clean Mo(100) surface after addition of 7.6 S/nm², recoil ejection of Mo from the surface, kick along the outward normal to Mo, 9 Mo-Mo and 4 Mo-S bonds to the surface, 1.25 Å below the highest atom, 0.79 nm² cell at 0 K, one trajectory at 8.432 eV recoil by r2SCAN molecular dynamics -> kinetic energy of the Mo along the normal (at 135.08 fs) 1.00 eV, kinetic energy of the Mo along the normal (at 177.55 fs) 0.51 eV, kinetic energy of the Mo along the normal (at 237 fs) 0.25 eV